Simulation summary

According to r²SCAN ΔSCF on r²SCAN+rVV10 geometries, a C atom (bonded to 2 H and 2 C) of intact adsorbed (2,4-dimethylpentadienyl)(ethylcyclopentadienyl)ruthenium on clean Ru(0001) (coverage 0.99 per nm²) (remark: its lab check passed, but had no case like this; partly dissociated, with a bond stretched by over 18%; the hole is probably overscreened in this small cell; a charge-transfer final state, so the main line may lie higher) has a core-level C 1s binding energy (from the Fermi level, calibrated to one measured line) of 285.41 eV.
According to r²SCAN ΔSCF on r²SCAN+rVV10 geometries, a C atom (bonded to H and 2 C, and to Si of the surface) of intact adsorbed Pt(MeCp)Me3 on bare Si(100) p(2×2) surface with tilted dimers (coverage 0.85 per nm²) (remark: its lab check passed, but had no case like this; partly dissociated, with a bond stretched by over 18%; at best metastable, as a reacted form is lower) has a core-level C 1s binding energy (from the vacuum level of the adsorbate-free surface, calibrated to one measured line) of 289.51 eV.
According to r²SCAN ΔSCF on r²SCAN+rVV10 geometries, a C atom (in C5H5Mg; bonded to H, 2 C and Mg; one of 2 alike) of the adsorbed product of the step N-H* + MgCp2 → N-Mg(C5H5)* + CpH on (0001) surface of β-Si₃N₄ with NH₂ and NH coverages of 6.0 and 6.0 nm⁻² (coverage 0.67 per nm²) (remark: its lab check passed, but had no case like this; the product may have lower forms) has a core-level C 1s binding energy (from the vacuum level of the adsorbate-free surface, calibrated to one measured line) of 287.74 eV.
At the PBEsol ΔSCF on r²SCAN+rVV10 geometries level, a C atom (in C2H6HfN; bonded to 3 H and N; one of 2 alike) of the adsorbed product of the step O-H* + (O)2Hf(NMe2)2* → (O)3Hf(NMe2)* + HNMe2 (earlier: Hf(NMe2)4 binds at O-H and loses NMe2 as HNMe2, then the grafted group loses NMe2 as HNMe2 to another O-H) on hydroxylated m-HfO₂(1̄11) with terminal and bridging OH coverages of 2.3 and 2.3 nm⁻² (coverage 0.76 per nm²) (remark: its lab check passed, but had no case like this; the product may have lower forms) shows a core-level C 1s binding energy (from the vacuum level of the adsorbate-free surface, calibrated to one measured line) of 290.41 eV.